Calculated properties

Task: estimate the DD-RSH-CAM result for the point defect Co_{Nb} in ferroelectric LiNbO3 (remark: less sure for a partly filled d or f shell; a charge may not be stable; this method missed its lab check).
Answer: E(0/-1) - E_VBM 2.41 eV, E_CBM - E(0/-1) 3.79 eV, E(-3/-4) - E_VBM 5.76 eV and E_CBM - E(-3/-4) 0.44 eV

Q: What does DD-RSH-CAM give for the point defect Hf_{Zn} in MgZnSe2 (space group P-4m2, tetragonal) (an ordered alloy) (remark: spin-orbit coupling matters here, and is left out; less sure for a partly filled d or f shell; a charge may not be stable)?
A: The E(+1/0) - E_VBM is 3.39 eV, the E_CBM - E(+1/0) is 0.36 eV, the E(0/-1) - E_VBM is 3.58 eV and the E_CBM - E(0/-1) is 0.17 eV.

Q: What does r2SCAN meta-GGA give for a B_{Ga}-V_{As} pair in GaAs (net spin 1 μB at charge 0 and 0 μB at charge -1, in a metastable form at charge 0) (remark: the same atoms are lower as another defect; the pair isn't bound at some charges; this method missed its lab check)?
A: The E(0/-1) - E_VBM is 0.69 eV and the E_CBM - E(0/-1) is 0.27 eV.

Q: What does HSE06 hybrid DFT give for Hf on Al's site next to Hf on Al's site in theta-Al2O3 (space group C2/m) (in its lowest form at each charge) (remark: not checked against measurements)?
A: The E(+1/0) - E_VBM is 5.22 eV, the pressure coefficient of the (+1/0) transition level relative to the valence band maximum is -8 meV/GPa and the pressure coefficient of the (+1/0) transition level relative to the conduction band, as depth below the CBM is 53 meV/GPa.

Q: What does G₀W₀@r²SCAN + r²SCAN relaxation energies give for the point defect Cd_{C} in Si2CN4 (space group Aea2, orthorhombic) (remark: the host's gap may be too narrow; a doubtful quasiparticle; not converged with the cell's size; not checked against measurements)?
A: The E(0/-2) - E_VBM is 4.18 eV.

Task: estimate the r²SCAN with HSE06 band edges result for substitutional Pd on the Dy site in dysprosium oxide (space group No. 206) (lattice site of multiplicity 8 and Wyckoff letter a, bonded to 6 O, bond lengths averaging 2.28 Å) (remark: less sure for a partly filled d or f shell; the host's gap may be too narrow).
Answer: E(+1/0) - E_VBM 2.39 eV, E_CBM - E(+1/0) 3.06 eV, E(0/-1) - E_VBM 2.67 eV and E_CBM - E(0/-1) 2.78 eV

Task: estimate the HSE06 hybrid DFT result for the point defect V_{La} in rhombohedral LaAlO3 (space group R-3c, rhombohedral) (net spin 1 μB at charge -2 and 0 μB at charge -3).
Answer: E(-2/-3) - E_VBM 0.79 eV and E_CBM - E(-2/-3) 4.68 eV

Q: What does DD-PBE0 on r²SCAN geometries give for a single interstitial Co atom in a-ZrO2 (mean over cells' lowest sites) (remark: not checked against measurements; a learned potential made the glass)?
A: The E(+3/+2) - E_VBM is 1.61 eV and the E(+2/+1) - E_VBM is 4.04 eV.

Q: What does r2SCAN meta-GGA give for a V_{Si}-H_{i} pair in 4H-SiC (on the hexagonal site of Si, net spin 1 μB at charge 0 and 2 μB at charge -1) (remark: may be a broken-symmetry spin state; the spin is unsure; this method missed its lab check)?
A: The E(0/-1) - E_VBM is 1.05 eV and the E_CBM - E(0/-1) is 1.56 eV.

Q: What does DD-RSH-CAM give for Ba on Al's site in YAG (Y3Al5O12) (space group Ia-3d) (on the 24d site with 4 O neighbours at a mean 1.77 Å) (remark: the host's gap may be too wide; this method missed its lab check)?
A: The E(+1/-1) - E_VBM is 3.20 eV and the E_CBM - E(+1/-1) is 4.88 eV.

Q: What does r²SCAN with HSE06 band edges give for the point defect Ir_{Nb} in B-Nb2O5 (space group C2/c, monoclinic) (remark: spin-orbit coupling matters here, and is left out; less sure for a partly filled d or f shell; a charge may not be stable; the host's gap is unsure)?
A: The E(-1/-2) - E_VBM is 2.57 eV and the E_CBM - E(-1/-2) is 1.49 eV.

Q: What does DD-r²SCAN give for a F_{O}-Ge_{Si} pair in quartz (SiO2) (space group P3221, trigonal) (in its lowest form at each charge) (remark: not checked against measurements)?
A: The E(+1/0) - E_VBM is 5.90 eV, the pressure coefficient of the (+1/0) transition level relative to the valence band maximum is 140 meV/GPa and the pressure coefficient of the (+1/0) transition level relative to the conduction band, as depth below the CBM is -11 meV/GPa.